Calculated properties

Crystal, Space group, System, Functional, Remark, Result
ordered Ta0.5Nb0.5Mo, "Cmm2, #35", -, HSE12, -, calculated band gap 0.0 eV
Al2B3As3Sb2, "C2, #5", "tin at the aluminum position (site 2 of 2), sublattice concentration 1/10", DFT (r2SCAN), -, lattice constant a 5.305 Å; lattice constant b 27.56 Å; lattice constant c 3.741 Å; mean distance from the doped site to its 4 nearest neighbours 2.639 Å; change in volume per atom 1.143 %
PuIr2, "Fd-3m, #227", "calcium at the plutonium position, sublattice concentration 1/8", PET-OMat-S (machine-learned potential), -, substitution energy 1.3 eV
ZnTiNb2O8, P2, "neutral Nb vacancy (4-fold site), 24-atom cell, from the pure elements", OFR2, doubtful: it includes the strain energy of another functional's geometry, defect formation energy 15.8 eV
Ta6Mo5Co, Immm, "(001) surface, 13.5 Å film", WC, doubtful: it includes the strain energy of another functional's geometry, surface energy 3.2 J/m2
T′-phase La2CuO4, -, "arsenic at the oxygen position (6-fold site), sublattice concentration 1/20", DFT (r2SCAN), -, substitution energy 4.8 eV
InGaS2, P63mc, "sheet, 2 layers", vdW-DF-cx, doubtful, hole mass (harmonic mean over directions) 3.986 m_e
Hg2ZnSe3(11-20) surface, "P3m1, #156", slab thickness = 6.3 Å, DFT (r2SCAN), -, mean distance to the nearest neighbour 2.515 Å; distance between the film's outermost nuclei 4.767 Å; shortest distance between two atoms 2.393 Å